Simulation summary

Crystal & Case & Theory & Shortest Pt-Pt distance within the cluster [Å] & Shortest distance to a surface C atom [Å] & Net Bader charge on the cluster [e] & Net Hirshfeld spin moment on the cluster [μB] & Adhesion energy against the free cluster frozen in this shape (positive if bound) [eV] \\
\hline
a 4-atom Pt cluster on bare TiC(100) & lowest heaped or upright form & r2SCAN+rVV10 & 2.56 & 1.93 & -1.24 & 0.0 & 11.01 \\